Crystal, Symmetry, Method, Remark, Result
Ti₂TaSn, P4/mmm, LAK, -, DOS within ~0.4 eV of EF 0.716 states/eV per atom
Zr₃Ti₃GaBiSb, P6̄, TM, -, optical reflectivity at a wavelength of 589 nm 45.53 %; refractive index at 589 nm 2.895; extinction coefficient k at 589 nm 2.467; refractive index at 193 nm 1.842; extinction coefficient k at 193 nm 2.675
PoSbBr, P3m1, HISS+SOC, -, "calculated direct gap Eg,dir 0.239 eV"
Fe₂Ir₃RhPt₃, Cm, DFT (LDA), not the ground state; doubtful: it includes the strain energy of another functional's geometry, ΔE_mix vs. C2/m Fe₂Ir₄Pt₃ and C2/m Fe₂Rh₄Pt₃ -9.531 meV/atom